Formula; Space group; Method; Result; observed
Ra2SrMoO6; I4/m; r²SCAN; "ρ_calc 7.45 g/cm^3; cohesive energy Ec 5.56 eV per atom"; -
TlLaF6; #1; r²SCAN; "ρ_calc 7.39 g/cm^3; cohesive energy Ec 4.64 eV per atom"; -
Na2InAlTe4; #82; r²SCAN; "ρ_calc 4.02 g/cm^3; cohesive energy Ec 2.95 eV per atom"; -
Y7Pt3; #186; r²SCAN; "ρ_calc 7.44 g/cm^3; energy relative to the most stable decomposition products 15 meV/atom; cohesive energy Ec 5.47 eV per atom; N(EF) 1.13 per eV per atom"; -
HfPtSi; #62; r²SCAN; "ρ_calc 13.89 g/cm^3; cohesive energy Ec 6.73 eV per atom; N(EF) 0.068 per eV per atom"; -
BiSb; #36; r2SCAN+D4; "ρ_calc 8.16 g/cm^3; energy relative to the most stable decomposition products 35 meV/atom; N(EF) 0.09 per eV per atom"; BiSb (R-3m): density 8.392 g/cm³ (284.15 K, specific gravity of Bi-Sb alloy)
RhVCl6; Fdd2; PBE; "ρ_calc 3.10 g/cm^3; energy relative to the most stable decomposition products 22 meV/atom; cohesive energy Ec 3.43 eV per atom"; -
CoH2F4(HF2); #2; r2SCAN+U; ρ_calc 2.38 g/cm^3; -